formula, symmetry, functional, volume [Å³ per atom]
Nb11W, Immm, PET-OMat-S (machine-learned potential), 18.1